Task: estimate the DFT (PBEsol) result for Fe hopping between interstitial positions in beta-Si3N4 (path: the lowest for long-range travel along one line, charge +1) (remark: the supercell may bias an open shell's anisotropy; not checked against measurements).
Answer: lowest principal value of the saddle's elastic dipole less the ground state's orientation average (positive if it expands the crystal) -1.2 eV, middle principal value of the saddle's elastic dipole less the ground state's orientation average (positive if it expands the crystal) 0.9 eV and highest principal value of the saddle's elastic dipole less the ground state's orientation average (positive if it expands the crystal) 3.8 eV

Task: estimate the DFT (PBEsol) result for Co hopping between interstitial positions in sapphire (Al2O3) (path: the lowest for long-range travel within one plane, charge +1) (remark: the supercell may bias an open shell's anisotropy; not checked against measurements).
Answer: lowest principal value of the saddle's elastic dipole less the ground state's orientation average (positive if it expands the crystal) 2.9 eV, middle principal value of the saddle's elastic dipole less the ground state's orientation average (positive if it expands the crystal) 6.4 eV and highest principal value of the saddle's elastic dipole less the ground state's orientation average (positive if it expands the crystal) 14.8 eV

Q: What does HSE06 hybrid DFT give for K hopping between interstitial positions in o-HfO2 [Pca21] (path: the lowest for long-range travel along one line, charge +1) (remark: a rival form or path lies close; not checked against measurements)?
A: The lowest principal value of the saddle's elastic dipole less the ground state's orientation average (positive if it expands the crystal) is -14.4 eV, the middle principal value of the saddle's elastic dipole less the ground state's orientation average (positive if it expands the crystal) is 4.2 eV and the highest principal value of the saddle's elastic dipole less the ground state's orientation average (positive if it expands the crystal) is 19.5 eV.

Task: estimate the DFT (PBEsol) result for O migration by the interstitial mechanism in wurtzite AlN [P63mc] (path: the lowest for long-range travel, charge 0) (remark: not checked against measurements).
Answer: lowest principal value of the saddle's elastic dipole less the ground state's orientation average (positive if it expands the crystal) -4.7 eV, middle principal value of the saddle's elastic dipole less the ground state's orientation average (positive if it expands the crystal) 1.6 eV and highest principal value of the saddle's elastic dipole less the ground state's orientation average (positive if it expands the crystal) 7.9 eV

Task: estimate the HSE06 hybrid DFT result for B hopping between interstitial positions in β-SiC (path: the lowest for long-range travel, charge +3) (remark: not checked against measurements).
Answer: lowest principal value of the saddle's elastic dipole less the ground state's orientation average (positive if it expands the crystal) -4.1 eV, middle principal value of the saddle's elastic dipole less the ground state's orientation average (positive if it expands the crystal) 4.0 eV and highest principal value of the saddle's elastic dipole less the ground state's orientation average (positive if it expands the crystal) 19.3 eV

Q: What does HSE06 hybrid DFT give for vacancy-assisted diffusion of substitutional F on O sites in HfSiO4 [I41/amd] (path: the lowest for long-range travel, charge +1) (remark: a rival form or path lies close; not checked against measurements)?
A: The lowest principal value of the saddle's elastic dipole less the ground state's orientation average (positive if it expands the crystal) is -3.0 eV, the middle principal value of the saddle's elastic dipole less the ground state's orientation average (positive if it expands the crystal) is -1.1 eV and the highest principal value of the saddle's elastic dipole less the ground state's orientation average (positive if it expands the crystal) is 5.4 eV.

Task: estimate the DFT (PBEsol) result for vacancy-assisted diffusion of substitutional Mo on Nb sites in Nb [Im-3m] (path: the lowest for long-range travel) (remark: a rival form or path lies close; an unconfirmed saddle; this method missed its lab check).
Answer: lowest principal value of the saddle's elastic dipole less the ground state's orientation average (positive if it expands the crystal) -4.2 eV, middle principal value of the saddle's elastic dipole less the ground state's orientation average (positive if it expands the crystal) 2.4 eV and highest principal value of the saddle's elastic dipole less the ground state's orientation average (positive if it expands the crystal) 2.4 eV

Q: What does r2SCAN meta-GGA give for vacancy-assisted diffusion of substitutional Zr on Ga sites in ZB GaAs (path: the lowest for long-range travel, charge -2) (remark: a rival form or path lies close; this method missed its lab check)?
A: The lowest principal value of the saddle's elastic dipole less the ground state's orientation average (positive if it expands the crystal) is -0.3 eV, the middle principal value of the saddle's elastic dipole less the ground state's orientation average (positive if it expands the crystal) is 3.7 eV and the highest principal value of the saddle's elastic dipole less the ground state's orientation average (positive if it expands the crystal) is 8.4 eV.

Q: What does HSE06 hybrid DFT give for Ti hopping between interstitial positions in beta-Ga2O3 (path: the lowest for long-range travel along one line, charge +4) (remark: a rival form or path lies close; not checked against measurements)?
A: The lowest principal value of the saddle's elastic dipole less the ground state's orientation average (positive if it expands the crystal) is -9.9 eV, the middle principal value of the saddle's elastic dipole less the ground state's orientation average (positive if it expands the crystal) is 0.1 eV and the highest principal value of the saddle's elastic dipole less the ground state's orientation average (positive if it expands the crystal) is 21.2 eV.

Task: estimate the DFT (PBEsol) result for Ru migration by the vacancy mechanism in hcp Co [P63/mmc] (path: the lowest for long-range travel, on Co's site, paired with a vacancy of Co) (remark: a rival form or path lies close; the same calculation in RPBE missed its lab check).
Answer: lowest principal value of the saddle's elastic dipole less the ground state's orientation average (positive if it expands the crystal) -2.1 eV, middle principal value of the saddle's elastic dipole less the ground state's orientation average (positive if it expands the crystal) 3.7 eV and highest principal value of the saddle's elastic dipole less the ground state's orientation average (positive if it expands the crystal) 6.9 eV

Q: What does r2SCAN meta-GGA give for Si migration by the vacancy mechanism in bixbyite In2O3 [Ia-3] (path: the lowest for long-range travel, on In's site, paired with a vacancy of In, charge -2) (remark: a rival form or path lies close; not checked against measurements)?
A: The lowest principal value of the saddle's elastic dipole less the ground state's orientation average (positive if it expands the crystal) is -17.5 eV, the middle principal value of the saddle's elastic dipole less the ground state's orientation average (positive if it expands the crystal) is -11.4 eV and the highest principal value of the saddle's elastic dipole less the ground state's orientation average (positive if it expands the crystal) is -4.8 eV.

Q: What does HSE06 hybrid DFT give for As migration by the vacancy mechanism in C [Fd-3m] (path: the lowest for long-range travel, on C's site, paired with a vacancy of C, charge -1) (remark: depends on the cell's size; a rival form or path lies close; the same calculation in r2SCAN missed its lab check)?
A: The lowest principal value of the saddle's elastic dipole less the ground state's orientation average (positive if it expands the crystal) is -24.3 eV, the middle principal value of the saddle's elastic dipole less the ground state's orientation average (positive if it expands the crystal) is 24.5 eV and the highest principal value of the saddle's elastic dipole less the ground state's orientation average (positive if it expands the crystal) is 46.9 eV.

Q: What does DFT (PBEsol) give for N hopping between interstitial positions in A-type La2O3 (path: the lowest for long-range travel within one plane, charge -3) (remark: not checked against measurements)?
A: The lowest principal value of the saddle's elastic dipole less the ground state's orientation average (positive if it expands the crystal) is 3.5 eV, the middle principal value of the saddle's elastic dipole less the ground state's orientation average (positive if it expands the crystal) is 10.9 eV and the highest principal value of the saddle's elastic dipole less the ground state's orientation average (positive if it expands the crystal) is 19.2 eV.

Q: What does DFT (PBEsol) give for Mn hopping between interstitial positions in anatase (TiO2) (path: the lowest for long-range travel, charge +3) (remark: the supercell may bias an open shell's anisotropy; not checked against measurements)?
A: The lowest principal value of the saddle's elastic dipole less the ground state's orientation average (positive if it expands the crystal) is -5.5 eV, the middle principal value of the saddle's elastic dipole less the ground state's orientation average (positive if it expands the crystal) is 2.6 eV and the highest principal value of the saddle's elastic dipole less the ground state's orientation average (positive if it expands the crystal) is 4.8 eV.

Task: estimate the r2SCAN meta-GGA result for Na hopping between interstitial positions in diamond-cubic Ge (path: the lowest for long-range travel, charge +1) (remark: this method missed its lab check).
Answer: lowest principal value of the saddle's elastic dipole less the ground state's orientation average (positive if it expands the crystal) -3.7 eV, middle principal value of the saddle's elastic dipole less the ground state's orientation average (positive if it expands the crystal) 5.0 eV and highest principal value of the saddle's elastic dipole less the ground state's orientation average (positive if it expands the crystal) 5.0 eV

Q: What does DFT (PBEsol) give for Cl hopping between interstitial positions in CuAu-I ordered In0.5Ga0.5As [P-4m2] (an ordered alloy, path: the lowest for long-range travel within one plane, charge +1) (remark: a rival form or path lies close; not checked against measurements)?
A: The lowest principal value of the saddle's elastic dipole less the ground state's orientation average (positive if it expands the crystal) is -6.8 eV, the middle principal value of the saddle's elastic dipole less the ground state's orientation average (positive if it expands the crystal) is -2.4 eV and the highest principal value of the saddle's elastic dipole less the ground state's orientation average (positive if it expands the crystal) is 8.6 eV.